First-principles data

HSE06 gives Cr2Mn (P-3m1) a density of electronic states g(E) within roughly 0.2 eV on either side of the Fermi level of 0.750 states/eV per atom and an average Fermi velocity of 5.057 10⁵ m/s.